First-principles data

Y6Al2Bi intermetallic (#71)
functional: r²SCAN
calculated electronic band gap Eg with SOC included: 0.00 eV

MnPd6Pt2 intermetallic (#12)
functional: r²SCAN
calculated electronic band gap Eg with SOC included: 0.00 eV

Ta2Rh9Zn intermetallic (#123)
functional: r²SCAN
calculated electronic band gap Eg with SOC included: 0.00 eV

cesium copper mercury chloride Cs3Cu2HgCl9 (#164)
functional: r2SCAN+rVV10
calculated electronic band gap Eg with SOC included: 0.00 eV

Ca3Y3MgTe8 (R-3m)
functional: r2SCAN+rVV10
calculated electronic band gap Eg with SOC included: 0.00 eV

Ba3Mg2Sb4 (C2/m)
functional: HSE
calculated electronic band gap Eg with SOC included: 0.00 eV

TlCmS2 (#166)
functional: r2SCAN+rVV10
calculated electronic band gap Eg with SOC included: 1.65 eV

In2GePo (#122)
functional: HSE
calculated electronic band gap Eg with SOC included: 0.00 eV

Ti3Zn2Sn intermetallic (#65)
functional: r²SCAN
calculated electronic band gap Eg with SOC included: 0.00 eV

Zr2AgSn intermetallic (#123)
functional: r²SCAN
calculated electronic band gap Eg with SOC included: 0.00 eV

V2PdPt intermetallic (#123)
functional: r²SCAN
calculated electronic band gap Eg with SOC included: 0.00 eV

HfMnSi2 (Pbam)
functional: r²SCAN
calculated electronic band gap Eg with SOC included: 0.00 eV

La7Pt3 intermetallic (#186)
functional: r²SCAN
calculated electronic band gap Eg with SOC included: 0.00 eV

ZrTa2Sn intermetallic (#63)
functional: r²SCAN
calculated electronic band gap Eg with SOC included: 0.00 eV

EuNpO4 (R-3m)
functional: r2SCAN+U
calculated electronic band gap Eg with SOC included: 0.00 eV

thallium tungsten oxide Tl3WO7 (#63)
functional: HSE
calculated electronic band gap Eg with SOC included: 0.00 eV

Sc4SiTe2S (#10)
functional: HSE
calculated electronic band gap Eg with SOC included: 0.00 eV

Mo2Rh4Pt3 intermetallic (#12)
functional: r²SCAN
calculated electronic band gap Eg with SOC included: 0.00 eV

hafnium iron phosphide Hf4FeP (#124)
functional: r²SCAN
calculated electronic band gap Eg with SOC included: 0.00 eV

Ir2BaBAs (#107)
functional: HSE
calculated electronic band gap Eg with SOC included: 0.00 eV

Au2Sr2AsP (#187)
functional: r²SCAN
calculated electronic band gap Eg with SOC included: 0.00 eV

sodium manganese chromium telluride Na2MnCrTe4 (#10)
functional: r2SCAN+rVV10
calculated electronic band gap Eg with SOC included: 0.00 eV

Yb2Ni7 intermetallic (#166)
functional: r²SCAN
calculated electronic band gap Eg with SOC included: 0.00 eV

Y6IrGe2 (P-62m)
functional: r²SCAN
calculated electronic band gap Eg with SOC included: 0.00 eV

Co4Ni4Ir (I4/mmm)
functional: r²SCAN
calculated electronic band gap Eg with SOC included: 0.00 eV

LaPd2Bi2 intermetallic (#129)
functional: r2SCAN+rVV10
calculated electronic band gap Eg with SOC included: 0.00 eV

LaFe6Sn6 intermetallic (#191)
functional: r²SCAN
calculated electronic band gap Eg with SOC included: 0.00 eV

ZrAgAuZn intermetallic (#216)
functional: r²SCAN
calculated electronic band gap Eg with SOC included: 0.00 eV

Sn3Ge2Te6 (#166)
functional: HSE
calculated electronic band gap Eg with SOC included: 0.00 eV

Co2PtSn4 intermetallic (#166)
functional: r²SCAN
calculated electronic band gap Eg with SOC included: 0.00 eV

calcium copper silver antimonide Ca2Cu3AgSb4 (#115)
functional: r²SCAN
calculated electronic band gap Eg with SOC included: 0.00 eV

SnSbAs (#44)
functional: r2SCAN+rVV10
calculated electronic band gap Eg with SOC included: 0.00 eV